Computed values

* RbKNaTlF<sub>6</sub> (P2<sub>1</sub>): DFT (r2SCAN) E<sub>form</sub> -2.6 eV atom⁻¹
* Ti<sub>8</sub>VB<sub>18</sub> (P6/mmm): DFT (r2SCAN) computed bandgap energy 0.0 eV
* YPbGe (010) surface (Cmcm): DFT (r2SCAN) work function 3.9 eV
* PbSeO4 (C2/c), (110) surface: r2SCAN+rVV10 surface energy γ 0.5 J m⁻²
* NiAl<sub>3</sub> (130) surface (Cmcm), no spin: DFT (r2SCAN) surface energy γ 1.1 J m⁻²
* Mo<sub>4</sub>Cr<sub>4</sub>Re<sub>4</sub>Si<sub>23</sub> (C2): DFT (r2SCAN) volume 13 Å^3/atom
* CuNiO<sub>2</sub> (C2/m): r2SCAN+U E<sub>form</sub> -1.0 eV atom⁻¹
* Cd2TeS (P-4m2): hybrid DFT (HSE06) computed bandgap energy 1.4 eV